Simulation summary

| compound | functional | remark | result |
|---|---|---|---|
| VTe2/single-layer MoTe2 | r²SCAN+rVV10 with HSE06 band edges | this method failed a lab check: a barrier's change between two contacts, against spectra | n-type Schottky barrier 0.981 eV; p-type Schottky barrier 0.395 eV |
| trigonal PtSe2(0001)/rhombohedral MoS2(0001) interface | r²SCAN+rVV10 | - | shortest distance across the interface 3.42 Å; interface dipole -0.04 eV |
| GaAs/In0.875Al0.125P heterojunction grown on GaAs(110) | HSE06 + spin-orbit coupling | - | conduction band offset (In0.875Al0.125P relative to GaAs) 0.064 eV; valence band offset (GaAs relative to In0.875Al0.125P) 0.322 eV; computed band gap of GaAs 1.304 eV; computed band gap of In0.875Al0.125P 1.690 eV |
| WC-type ZrTe(11-20)/hexagonal ZnS(0001)A [4H polytype] interface | r²SCAN+rVV10 | - | shortest distance across the interface 2.44 Å; interface dipole -1.31 eV |
| rhombohedral Ti5Al2C3(0001)/tetragonal AgInSe2(103) interface | r²SCAN+rVV10 | this method failed a lab check: work of separation | ideal work of separation 3.18 J/m² |
| orthorhombic Fe3Al2Si4(010)/rhombohedral Bi3Se4(0001) interface | r²SCAN+rVV10 | - | ideal work of separation 1.93 J/m²; shortest distance across the interface 2.29 Å; Φ(Fe3Al2Si4) − Φ(Bi3Se4) -1.12 eV |
| hexagonal Ti2InN(10-10)/zircon-type ZrSiO4(110) interface | r²SCAN+rVV10 | - | shortest distance across the interface 1.99 Å; interface dipole -0.17 eV |
| Zr2Si on Si(110), with segregated La | DFT-r2SCAN | - | areal energy density of the interface 0.26 J/m² |